DFT results

Formula & Space group & Functional & Specific isochoric heat capacity c$_{v}$ at T = 298 K [kJ/(kg K)] \\
\hline
HfZnMgO$_{4}$ & Imma, orthorhombic & DFT-r2SCAN & 0.405 \\
Co3(BO3)2 & P21212 & r²SCAN+U & 0.618 \\
Cd$_{2}$Ge$_{2}$AsP$_{3}$ & C2, monoclinic & DFT-r2SCAN & 0.335 \\
AuLi$_{3}$S$_{2}$ & Ibam, orthorhombic & DFT-r2SCAN & 0.468 \\
neodymium gallium borate (NdGa$_{3}$(BO$_{3}$)$_{4}$) & R32, rhombohedral & DFT-r2SCAN & 0.528 \\
Al$_{4}$NiZnO$_{8}$ & R3m, rhombohedral & r²SCAN+U & 0.657 \\
MgAs2 & I4122 & DFT-r2SCAN & 0.399 \\
chalcopyrite SnBeP$_{2}$ & - & DFT-r2SCAN & 0.429 \\